Computed values

Q: What does RPBE give for C at the Σ13(510)[001] symmetric tilt GB in bcc W (GB solute coverage = 1.3 atoms nm⁻²) (remark: the same calculation in r2SCAN missed its lab check)?
A: The segregation energy at the most stable site, relative to the most stable site in bulk W (negative = bound) is -2.76 eV.